DFT (r2SCAN) gives La2BC [C2/m] a net magnetization of 0.00 μB/atom.
DFT (r2SCAN) gives Ti3CaSiN2 [P4/nmm] (remark: the magnetic order is undecided) a net magnetization of 0.05 μB/atom.
DFT (r2SCAN) gives Ti3CuBiSr3O12 [Cc] a net magnetization of 0.00 μB/atom.
r²SCAN+rVV10 predicts that GaCuGe2P4 [I-4] has a net magnetization of 0.00 μB/atom.
r²SCAN+rVV10 predicts that AsS3 [I213] has a net magnetization of 0.00 μB/atom.
DFT (r2SCAN) gives Mo2TbSbO9 [C2/c] (remark: 4f moments left out) a net magnetization of 0.00 μB/atom.
DFT (LDA) gives ordered Hf1.5Zr0.5O3 [Cmm2] a net magnetization of 0.00 μB/atom.
r²SCAN+rVV10 gives LiSrAs [P-6m2] a net magnetization of 0.00 μB/atom.
DFT (r2SCAN) gives Zr6ON2 [Pnnm] a net magnetization of 0.00 μB/atom.
r²SCAN+rVV10 gives Ga5La3Cs2Si4 [C2/m] a net magnetization of 0.00 μB/atom.
DFT (r2SCAN) gives Al13Li12O26 [P1] (remark: the magnetic order is undecided) a net magnetization of 0.02 μB/atom.
DFT (r2SCAN) gives WSc5LuN8 [Immm] a net magnetization of 0.00 μB/atom.